[r2SCAN] Al2ZrO5 (C2/c): theoretical density = 4.56 g/cm^3, ΔE vs. competing phases = 137 meV/atom, cohesion energy = 6.72 eV/atom
[r²SCAN+rVV10] TiTa4Se6S2 (P63/mmc): theoretical density = 8.28 g/cm^3, cohesion energy = 5.80 eV/atom, density of states at the Fermi energy = 0.395 per eV per atom
[r²SCAN+rVV10] BiP2O6F (P21/c): theoretical density = 4.89 g/cm^3, ΔE vs. competing phases = -8 meV/atom, cohesion energy = 5.04 eV/atom
[r²SCAN+rVV10] Ag5BiSeS3 (P21): theoretical density = 7.42 g/cm^3, ΔE vs. competing phases = 20 meV/atom, cohesion energy = 3.21 eV/atom
[r²SCAN+rVV10] Nb4P3N (P63/mmc), NSP calculation: theoretical density = 6.78 g/cm^3, cohesion energy = 6.42 eV/atom, density of states at the Fermi energy = 0.278 per eV per atom
[r²SCAN+U] zinc-blende CoO (F-43m): theoretical density = 5.25 g/cm^3; vs experiment: CoO (cubic, Fm-3m): density = 6470 kg/m³ (298 K)
[r2SCAN] rubidium acetylide (P-62m): theoretical density = 2.95 g/cm^3, cohesion energy = 3.99 eV/atom
[r2SCAN] chalcopyrite MgSnP2: theoretical density = 3.41 g/cm^3, ΔE vs. competing phases = -9 meV/atom, cohesion energy = 3.35 eV/atom
[r²SCAN+rVV10] Ni3AgAs3 (P2/m): theoretical density = 8.25 g/cm^3, ΔE vs. competing phases = 45 meV/atom, cohesion energy = 4.09 eV/atom, density of states at the Fermi energy = 0.42 per eV per atom
[r2SCAN] ZnGa2O2 (P21/c): theoretical density = 5.45 g/cm^3, ΔE vs. competing phases = 55 meV/atom, cohesion energy = 3.93 eV/atom, density of states at the Fermi energy = 0.06 per eV per atom
[r2SCAN] Ti4Fe3Cu (Im-3m), NSP calculation: theoretical density = 6.74 g/cm^3, cohesion energy = 4.70 eV/atom, density of states at the Fermi energy = 0.894 per eV per atom
[r2SCAN] Th11Os14Ta4B2O20 (P4/mmm): theoretical density = 13.81 g/cm^3, ΔE vs. competing phases = 36 meV/atom, cohesion energy = 8.05 eV/atom, density of states at the Fermi energy = 0.33 per eV per atom
[r²SCAN+rVV10] BeP2 (I-42d): theoretical density = 2.29 g/cm^3, cohesion energy = 3.92 eV/atom; vs experiment: BeP2 (phase not stated): density = 2.49 g/cm³
[r2SCAN] Mg2TiVN4 (R-3m): theoretical density = 4.45 g/cm^3, ΔE vs. competing phases = 23 meV/atom, cohesion energy = 5.36 eV/atom, density of states at the Fermi energy = 0.10 per eV per atom
[r2SCAN] InTaF3 (P-1): theoretical density = 6.01 g/cm^3, ΔE vs. competing phases = 66 meV/atom, cohesion energy = 5.04 eV/atom, density of states at the Fermi energy = 0.15 per eV per atom
[r²SCAN+rVV10] SiAs2Se7 (P2/c): theoretical density = 3.79 g/cm^3, ΔE vs. competing phases = 88 meV/atom, cohesion energy = 3.12 eV/atom
[r²SCAN+U] Mn3F10 (Cmmm): theoretical density = 3.47 g/cm^3, ΔE vs. competing phases = 23 meV/atom, density of states at the Fermi energy = 0.02 per eV per atom
[r²SCAN+rVV10] Mg3TiSe5 (P-4m2): theoretical density = 3.88 g/cm^3, ΔE vs. competing phases = 189 meV/atom, cohesion energy = 3.88 eV/atom
[r²SCAN+U] Ni3ZrO5 (P-1): theoretical density = 6.17 g/cm^3, ΔE vs. competing phases = 50 meV/atom
[r2SCAN] thorium monocarbide (C2/m): theoretical density = 10.26 g/cm^3, cohesion energy = 7.15 eV/atom, density of states at the Fermi energy = 0.20 per eV per atom; vs experiment: ThC (Fm-3m): cohesive energy = 1435 kJ/mol (heats of formation); ThC (fcc, Fm-3m): density = 10.65 g/cm³
[r2SCAN] BeWO3 (P21/c): theoretical density = 8.57 g/cm^3, ΔE vs. competing phases = 68 meV/atom, cohesion energy = 6.44 eV/atom
[r²SCAN+U+rVV10] Co2Sb2O5 (P-1): theoretical density = 5.29 g/cm^3, ΔE vs. competing phases = 113 meV/atom
[r2SCAN] BaHfWO6 (Pc): theoretical density = 6.96 g/cm^3, ΔE vs. competing phases = 54 meV/atom, cohesion energy = 6.84 eV/atom
[r²SCAN+rVV10] Pt3SnSe6 (P3m1), NSP calculation: theoretical density = 9.07 g/cm^3, cohesion energy = 4.22 eV/atom, density of states at the Fermi energy = 0.248 per eV per atom